DFT results

With RPBE, we obtain for arsenic diffusion along the Σ11 (113)[1-10] symmetric tilt grain boundary in face-centered cubic iridium (remark: the same calculation in r2SCAN missed its lab check; may depend on the cell's width) an activation energy for migration of the As–vacancy pair on Ir sites along [33-2] of 2.33 eV.